glassy Ge₀.₄₉Te₀.₃₂In₀.₁₉; r2SCAN with HSE06's shift (remark: a learned potential made the glass); real part of the refractive index at 1550 nm 4.989
amorphous Ta78Al22 oxide; r2SCAN (remark: a learned potential made the glass); static relative permittivity ε_r 15.9
amorphous Hf35La24Y21Zr20 oxide; r2SCAN with HSE06's shift (remark: a learned potential made the glass); calculated Tauc bandgap E_g 5.35 eV; real part of the refractive index at 633 nm 2.066
glassy In₀.₇Al₀.₁₆Ga₀.₁₄Ox; r2SCAN (remark: a learned potential made the glass); static relative permittivity ε_r 15.0
amorphous Mg51Si49 oxide; HSE06 (remark: a learned potential made the glass); calculated E_g (with band tails) 5.30 eV
glassy Hf₀.₇₃Zr₀.₁₆Ba₀.₁₁O₁.₈₉; r2SCAN (remark: a learned potential made the glass); static relative permittivity ε_r 20.2
glassy Te₀.₇₆As₀.₂₄; r2SCAN+D3 (remark: a learned potential made the glass); formation energy 0.121 eV per atom
glassy Se₀.₅₂₉Ge₀.₂₅Te₀.₁₄₁Si₀.₀₈; a learned potential; mass density (ρ) 4.105 g/cm3; number density 30.84 atoms/nm³; average CN 2.672
amorphous Ga13Ag7Se80; r2SCAN+rVV10 (remark: a learned potential made the glass); mass density (ρ) 4.816 g/cm3; Young's modulus of elasticity 21.6 GPa; mean coordination number (MCN) 2.74; average bond length 2.466 Å; formation energy -0.126 eV per atom
amorphous Zr31Al29Hf23Ta17 oxide; r2SCAN with HSE06's shift (remark: a learned potential made the glass); calculated Tauc bandgap E_g 5.07 eV; real part of the refractive index at 633 nm 2.031
glassy silicon strontium oxynitride (Sr/(Si+Sr) = 0.13, N/(N+O) = 0.67); r2SCAN with HSE06's shift (remark: a learned potential made the glass); calculated Tauc bandgap E_g 4.45 eV; real part of the refractive index at 633 nm 1.868
glassy Se-Si-Te (20 at.% Si and 20 at.% Te, balance Se); r2SCAN+D3 (remark: a learned potential made the glass); formation energy -0.202 eV per atom
amorphous Ge32Si11S38.2Te18.8; a learned potential; mass density (ρ) 3.583 g/cm3; number density 34.48 atoms/nm³; average CN 2.867
amorphous Hf37Al33Si30 oxide; r2SCAN with HSE06's shift (remark: a learned potential made the glass); calculated Tauc bandgap E_g 5.94 eV; real part of the refractive index at 633 nm 1.756
amorphous Hf58Sr23Si19 oxide; r2SCAN with HSE06's shift (remark: a learned potential made the glass); calculated Tauc bandgap E_g 5.65 eV; real part of the refractive index at 633 nm 1.890
glassy Se₀.₄₉Ge₀.₂₇Sb₀.₂₄; r2SCAN with HSE06's shift (remark: a learned potential made the glass; this method failed a lab check: Tauc gap, between like materials); calculated Tauc bandgap E_g 0.761 eV
glassy Si₀.₇₂B₀.₁₃Ba₀.₀₉Y₀.₀₆O₁.₈₁; r2SCAN (remark: a learned potential made the glass); static relative permittivity ε_r 5.70
glassy Si₀.₅₃B₀.₂₅Ge₀.₁₆Al₀.₀₆O₁.₈₅; r2SCAN with HSE06's shift (remark: a learned potential made the glass); calculated Tauc bandgap E_g 6.24 eV; real part of the refractive index at 633 nm 1.498
amorphous As28Ge5Se67; r2SCAN with HSE06's shift (remark: a learned potential made the glass); real part of the refractive index at 1550 nm 2.738
glassy Zr₀.₆₁Si₀.₃₉Ox; r2SCAN+rVV10 (remark: a learned potential made the glass); mass density (ρ) 4.211 g/cm3; Young's modulus of elasticity 103 GPa; mean cation coordination number 5.42; average bond length 1.986 Å; formation energy -3.35 eV per atom
glassy Zn₀.₃₈Hf₀.₂₄In₀.₂₃Si₀.₁₅O₁.₅; r2SCAN with HSE06's shift (remark: a learned potential made the glass); real part of the refractive index at 633 nm 1.958
amorphous Al30Si30Mg26P14 oxide; r2SCAN with HSE06's shift (remark: a learned potential made the glass); calculated Tauc bandgap E_g 6.32 eV; real part of the refractive index at 633 nm 1.575
glassy silicon aluminum zirconium oxynitride (Al/(Si+Al+Zr) = 0.31, Zr/(Si+Al+Zr) = 0.18, N/(N+O) = 0.38); r2SCAN (remark: a learned potential made the glass); static relative permittivity ε_r 9.50
amorphous Si64Ca36 oxynitride with 29% N; r2SCAN with HSE06's shift (remark: a learned potential made the glass); calculated Tauc bandgap E_g 5.46 eV; real part of the refractive index at 633 nm 1.726
glassy silicon aluminum oxynitride (Al/(Si+Al) = 0.09, N/(N+O) = 0.45); r2SCAN+rVV10 (remark: a learned potential made the glass); mass density (ρ) 2.697 g/cm3; Young's modulus of elasticity 145 GPa; mean cation coordination number 3.99; average bond length 1.698 Å; formation energy -2.02 eV per atom
amorphous Hf56Zr32Al12 oxynitride with 11% N; r2SCAN+rVV10 (remark: a learned potential made the glass); mass density (ρ) 7.608 g/cm3; Young's modulus of elasticity 144 GPa; mean cation coordination number 6.02; average bond length 2.092 Å; formation energy -3.40 eV per atom
glassy silicon calcium oxynitride (Ca/(Si+Ca) = 0.3, N/(N+O) = 0.34); r2SCAN (remark: a learned potential made the glass); static relative permittivity ε_r 8.73
amorphous Sb54Ge7Te25Se14; r2SCAN with HSE06's shift (remark: a learned potential made the glass); real part of the refractive index at 1550 nm 5.266
amorphous Ta69Zr31 oxide; r2SCAN with HSE06's shift (remark: a learned potential made the glass); calculated Tauc bandgap E_g 4.84 eV; real part of the refractive index at 633 nm 2.128
amorphous SiO2–La2O3 (90.7 mol% SiO2, 9.3 mol% La2O3); r2SCAN with HSE06's shift (remark: a learned potential made the glass); real part of the refractive index at 633 nm 1.577
amorphous Hf69Sr16Si15 oxide; r2SCAN with HSE06's shift (remark: a learned potential made the glass); calculated Tauc bandgap E_g 5.62 eV; real part of the refractive index at 633 nm 1.928
glassy Te₀.₄₈Ge₀.₂₇Sb₀.₂₅; a learned potential; mass density (ρ) 5.772 g/cm3; number density 31.23 atoms/nm³; average CN 3.197